Simulation summary

HSE06 hybrid DFT predicts that Bi2O2S [Pnnm] has a calculated electronic band gap of 1.6 eV.
PET-MAD-S 1.6 (machine-learned potential) gives Ga5B3P8 [R3m] a Voigt–Reuss–Hill shear modulus of 70.36 GPa, a Hill Young's modulus EH of 171.8 GPa, an elastic stiffness coefficient c11 of 193.4 GPa, an elastic stiffness coefficient c12 of 54.58 GPa, an elastic stiffness coefficient c13 of 45.90 GPa and an elastic stiffness coefficient c33 of 248.8 GPa.